| compound | system | functional | r(O–H) for the most positive H [Å] | zero point energy EZP [kJ/mol] | coordination number of the Ge center |
|---|---|---|---|---|---|
| aqueous [Ge(C6H4NO2)(OH)5]²⁻ | octahedral, singlet, ligand bound by 1 carboxyl O; ligand, in any protonation state: picolinate | B3LYP-D4/C-PCM with no outer waters | 0.968 | 418.1 | 6 |